Within PET-OMAD-S (machine-learned potential), V2WGe6 [C222] is found to have a minimum optical phonon frequency ω_min at the Γ point (imaginary modes negative) of 118.8 cm^-1.